First-principles data

Si-I, Sn$_{\mathrm{Si}}$-C$_{\mathrm{i}}$ associate, charge +1, spin 1/2, about Cs symmetry, nucleus: Si with 1 C at 1.82 Å and 3 Si at 2.34 to 2.40 Å, 1.82 Å from the atom with the most spin by HSE06 (remark: sensitive to the k-mesh; rough, as it's sensitive to the k-mesh; the isotropic part lacks core polarization) -> isotropic ²⁹Si hyperfine parameter A$_{iso}$ 29.7 MHz, axial spin-dipolar term b of the ²⁹Si A-tensor (A∥ = a$_{iso}$ + 2b) -1.06 MHz